Calculated properties

## amorphous Si₂N₂O (1.7 NH₂/nm², 3.4 OH/nm², 3.4 NH/nm²), tetrakis(tert-butoxo)hafnium adsorbed, in-plane cell area 1.18 nm², pressure of the gas 10 Pa
transition-state theory on r2SCAN+rVV10 results
remark: not checked against measurements; a lower, reacted state exists; crowded by its periodic images; one patch of a glass that a learned potential made; the slab has a lower form
log10 of the fractional coverage of physisorbed or chemisorbed intact molecules in equilibrium with the gas at 250 °C, not counting reactions: -6.7

## bare Ru(10-10), MoF6 adsorbed, 0.92 nm² cell, gas at 10 Pa
transition-state theory on optB88-vdW//r2SCAN+rVV10 results
remark: not checked against measurements; its electronic state is in doubt; r2SCAN+rVV10's magnetism here may be an artefact
log10 of the fractional coverage of physisorbed or chemisorbed intact molecules in equilibrium with the gas at 250 °C, not counting reactions: 0.0

## a-SiO₂ with a surface OH coverage of 4.1 per nm², H2O adsorbed on a full inhibitor layer of (dimethylamino)dimethyl(octyl)silane (bound by SiMe2(nOct)(NMe2) + H* → SiC10H23* + C2H7N; 2.8 per nm²), in-plane cell area 1.45 nm², pressure of the gas 10 Pa
transition-state theory on ωB97M-V//r2SCAN+rVV10 results
remark: r2SCAN+rVV10 missed its lab check on layers' densities and losses; one patch of a glass that a learned potential made; the reference surface relaxed to a lower form; the slab has a lower form
log10 of the fractional coverage of physisorbed or chemisorbed intact molecules in equilibrium with the gas at 250 °C, not counting reactions: -7.5

## clean Pt(111), H2 adsorbed on a full inhibitor layer of acetylacetone (enol) (bound by Hacac → C5H7O2* + ½ H2; 2.4 per nm²), in-plane cell area 1.67 nm², pressure of the gas 10 Pa
transition-state theory on rev-vdW-DF2//r2SCAN+rVV10 results
remark: r2SCAN+rVV10 missed its lab check on layers' densities and losses
log10 of the fractional coverage of physisorbed or chemisorbed intact molecules in equilibrium with the gas at 250 °C, not counting reactions: -7.0

## a-HfO₂ with a surface OH coverage of 6.7 per nm², H2O adsorbed on a full inhibitor layer of isopropanol (bound by iPrOH + OH* → C3H7O* + H2O; 5.0 per nm²), in-plane cell area 1.19 nm², pressure of the gas 10 Pa
transition-state theory on rev-vdW-DF2//r2SCAN+rVV10 results
remark: r2SCAN+rVV10 missed its lab check on layers' densities and losses; one patch of a glass that a learned potential made
log10 of the fractional coverage of physisorbed or chemisorbed intact molecules in equilibrium with the gas at 250 °C, not counting reactions: -5.7

## β-Si3N4(0001) with 6.0 OH and 6.0 NH per nm², carrying the product of O-H* + Mo(PhEt)2 → O-Mo(PhEt)(PhEt·H)*, H2 adsorbed, 1.50 nm² cell, gas at 10 Pa
transition-state theory on HSE06-D3(BJ)//r2SCAN+rVV10 results
remark: not checked against measurements; the reference surface relaxed to a lower form; the slab has a lower form
log10 of the fractional coverage of physisorbed or chemisorbed intact molecules in equilibrium with the gas at 250 °C, not counting reactions: -7.5

## clean W(110), WF6 adsorbed on a full inhibitor layer of bis(dimethylamino)dimethylsilane (bound by SiMe2(NMe2)2 → SiC4H12N* + C2H6N*; 1.3 per nm²), less one molecule per cell,, in-plane cell area 1.48 nm², pressure of the gas 10 Pa
transition-state theory on rev-vdW-DF2//r2SCAN+rVV10 results
remark: not checked against measurements; with estimated vibrations
log10 of the fractional coverage of physisorbed or chemisorbed intact molecules in equilibrium with the gas at 400 °C, not counting reactions: 0.0

## Si(100)-(2×1), with one OH and one H on each dimer, and every OH on the same side of the row, tricarbonyl(2,3-dimethylbutadiene)ruthenium adsorbed, 1.18 nm² cell, gas at 10 Pa
transition-state theory on ωB97M-V//r2SCAN+rVV10 results
remark: not checked against measurements
log10 of the fractional coverage of physisorbed or chemisorbed intact molecules in equilibrium with the gas at 250 °C, not counting reactions: -8.0

## clean Mo(110), MoCl5 adsorbed on a full inhibitor layer of phenylphosphonic acid (bound by PhPO3H2 → PC6H6O3* + ½ H2; 2.0 per nm²), in-plane cell area 1.54 nm², pressure of the gas 10 Pa
transition-state theory on r2SCAN+rVV10 results
remark: not checked against measurements; each molecule is taken to wait as the bound ion; the adsorbed precursor is ionized, so this holds only at about one per cell; with estimated vibrations
log10 of the fractional coverage of physisorbed or chemisorbed intact molecules in equilibrium with the gas at 400 °C, not counting reactions: 0.0

## clean Cu(111), pentakis(dimethylamido)tantalum adsorbed on a full inhibitor layer of aniline (bound by aniline → C6H6N* + ½ H2; 5.4 per nm²), less one molecule per cell,, in-plane cell area 1.48 nm², pressure of the gas 10 Pa
transition-state theory on rev-vdW-DF2//r2SCAN+rVV10 results
remark: not checked against measurements; with estimated vibrations
log10 of the fractional coverage of physisorbed or chemisorbed intact molecules in equilibrium with the gas at 250 °C, not counting reactions: -11.1

## clean Ir(111), MoCl5 adsorbed on a full inhibitor layer of (dimethylamino)trimethylsilane (bound by SiMe3(NMe2) → SiC5H14N* + ½ H2; 1.9 per nm²), in-plane cell area 1.59 nm², pressure of the gas 10 Pa
transition-state theory on r2SCAN+rVV10 results
remark: not checked against measurements; it binds more strongly between the inhibitors; the adsorbed precursor is ionized, so this holds only at about one per cell; with estimated vibrations
log10 of the fractional coverage of physisorbed or chemisorbed intact molecules in equilibrium with the gas at 400 °C, not counting reactions: -0.3

## amorphous Al2O3 with 7.2 OH per nm², MoO2Cl2 adsorbed on a full inhibitor layer of (dimethylamino)dimethyl(3,3,3-trifluoropropyl)silane (bound by SiMe2(C2H4CF3)(NMe2) + H* → SiC5H10F3* + C2H7N; 1.8 per nm²), less one molecule per cell,, 1.11 nm² cell, gas at 10 Pa
transition-state theory on optB88-vdW//r2SCAN+rVV10 results
remark: not checked against measurements; one patch of a glass that a learned potential made; the slab has a lower form; with estimated vibrations
log10 of the fractional coverage of physisorbed or chemisorbed intact molecules in equilibrium with the gas at 400 °C, not counting reactions: -2.2

## OH-terminated a-MoO₃ (4.1 OH/nm²) as a model for molybdenum native oxide, H2 adsorbed on a full inhibitor layer of butylphosphonic acid (bound by BuPO3H2 + OH* → PC4H10O3* + H2O; 3.4 per nm²), in-plane cell area 1.46 nm², pressure of the gas 10 Pa
transition-state theory on HSE06-D3(BJ)//r2SCAN+rVV10 results
remark: r2SCAN+rVV10 missed its lab check on layers' densities and losses; one patch of a glass that a learned potential made; the reference surface relaxed to a lower form
log10 of the fractional coverage of physisorbed or chemisorbed intact molecules in equilibrium with the gas at 250 °C, not counting reactions: -7.5

## pristine TiN(100), Mo(CO)6 adsorbed on a full inhibitor layer of CF3COOH (bound by CF3COOH → C2O2F3* + ½ H2; 5.6 per nm²), less one molecule per cell,, in-plane cell area 1.78 nm², pressure of the gas 10 Pa
transition-state theory on rev-vdW-DF2//r2SCAN+rVV10 results
remark: not checked against measurements; with estimated vibrations
log10 of the fractional coverage of physisorbed or chemisorbed intact molecules in equilibrium with the gas at 250 °C, not counting reactions: -8.1

## clean tungsten-terminated WC(0001), (cyclopentadienyl)tris(dimethylamido)hafnium adsorbed, in-plane cell area 0.88 nm², pressure of the gas 10 Pa
transition-state theory on r2SCAN+rVV10 results
remark: not checked against measurements
log10 of the fractional coverage of physisorbed or chemisorbed intact molecules in equilibrium with the gas at 250 °C, not counting reactions: 0.0

## amorphous WO₃ with 4.1 OH/nm² (model of the native oxide on W), HfCl4 adsorbed on a full inhibitor layer of 3-hexyne (bound by hexyne + H* → C6H11*; 2.7 per nm²), in-plane cell area 1.46 nm², pressure of the gas 10 Pa
transition-state theory on optB88-vdW//r2SCAN+rVV10 results
remark: not checked against measurements; one patch of a glass that a learned potential made; with estimated vibrations
log10 of the fractional coverage of physisorbed or chemisorbed intact molecules in equilibrium with the gas at 250 °C, not counting reactions: -7.5

## Cu₂O(100) with 5.6 bridging OH per nm² (a model of copper's native oxide), carrying the product of O-H* + WF₆ → O-WF₅* + HF, H2 adsorbed, in-plane cell area 1.43 nm², pressure of the gas 10 Pa
transition-state theory on optB88-vdW//r2SCAN+rVV10 results
remark: not checked against measurements
log10 of the fractional coverage of physisorbed or chemisorbed intact molecules in equilibrium with the gas at 250 °C, not counting reactions: -7.7

## a-Ta₂O₅ with a surface OH coverage of 4.7 per nm², MoCl5 adsorbed on a full inhibitor layer of ethanol (bound by EtOH + OH* → C2H5O* + H2O; 4.7 per nm²), less one molecule per cell,, in-plane cell area 1.27 nm², pressure of the gas 10 Pa
transition-state theory on rev-vdW-DF2//r2SCAN+rVV10 results
remark: not checked against measurements; it binds more strongly between the inhibitors; one patch of a glass that a learned potential made; rates may be too high at low temperature; the slab has a lower form; with estimated vibrations
log10 of the fractional coverage of physisorbed or chemisorbed intact molecules in equilibrium with the gas at 400 °C, not counting reactions: -5.6

## bare (010) surface plane of NiSi (Pnma indexing, shortest cell edge along b), MoCl5 adsorbed on a full inhibitor layer of butanethiol (bound by BuSH → C4H9S* + H*; 4.4 per nm²), in-plane cell area 1.13 nm², pressure of the gas 10 Pa
transition-state theory on r2SCAN+rVV10 results
remark: not checked against measurements; each molecule is taken to wait as the bound ion; the adsorbed precursor is ionized, so this holds only at about one per cell; the slab has a lower form; with estimated vibrations
log10 of the fractional coverage of physisorbed or chemisorbed intact molecules in equilibrium with the gas at 400 °C, not counting reactions: -1.4

## hydroxylated h-La₂O₃(0001) with 10.0 OH nm⁻², bis(ethylcyclopentadienyl)ruthenium adsorbed, in-plane cell area 1.20 nm², pressure of the gas 10 Pa
transition-state theory on HSE06-D3(BJ)//r2SCAN+rVV10 results
remark: not checked against measurements; the slab has a lower form; the surface has many forms, and lower ones may exist
log10 of the fractional coverage of physisorbed or chemisorbed intact molecules in equilibrium with the gas at 250 °C, not counting reactions: -2.7

## hydroxylated monoclinic ZrO2(-111), with 4.5 bridging OH per nm², carrying the product of O-H* + Mo(NMe2)4 → O-Mo(NMe2)3* + HNMe2, H2 adsorbed, in-plane cell area 1.33 nm², pressure of the gas 10 Pa
transition-state theory on HSE06-D3(BJ)//r2SCAN+rVV10 results
remark: not checked against measurements; a bond of the adsorbed molecule is much longer than in the gas; includes a rearrangement of the surface; the precursor's own reaction is doubtful
log10 of the fractional coverage of physisorbed or chemisorbed intact molecules in equilibrium with the gas at 250 °C, not counting reactions: -11.3

## bare Rh(111), tricarbonyl(trimethylenemethane)ruthenium adsorbed, 0.99 nm² cell, gas at 10 Pa
transition-state theory on rev-vdW-DF2//r2SCAN+rVV10 results
remark: this method missed its lab check on desorption; its electronic state is in doubt; r2SCAN+rVV10's magnetism here may be an artefact
log10 of the fractional coverage of physisorbed or chemisorbed intact molecules in equilibrium with the gas at 250 °C, not counting reactions: 0.0

## native oxide of Co metal (wurtzite CoO(0001) model, 5.7 bridging OH groups per nm²), tetrakis(dimethylamido)hafnium adsorbed on a full inhibitor layer of (dimethylamino)trimethylsilane (bound by SiMe3(NMe2) + H* → SiC3H9* + C2H7N; 2.8 per nm²), less one molecule per cell,, in-plane cell area 1.40 nm², pressure of the gas 10 Pa
transition-state theory on optB88-vdW//r2SCAN+rVV10 results
remark: not checked against measurements; this method nearly closes the oxide's gap; with estimated vibrations
log10 of the fractional coverage of physisorbed or chemisorbed intact molecules in equilibrium with the gas at 250 °C, not counting reactions: -14.1

## disordered RuO2 layer on Ru(0001), with 3.8 OH per nm² (a model of ruthenium's native oxide), carrying the product of O-H* + Mo(NMe2)4 → O-Mo(NMe2)3* + HNMe2, H2 adsorbed, in-plane cell area 1.57 nm², pressure of the gas 10 Pa
transition-state theory on r2SCAN+rVV10 results
remark: not checked against measurements; one patch of a glass that a learned potential made; the precursor's own reaction is doubtful
log10 of the fractional coverage of physisorbed or chemisorbed intact molecules in equilibrium with the gas at 250 °C, not counting reactions: -7.3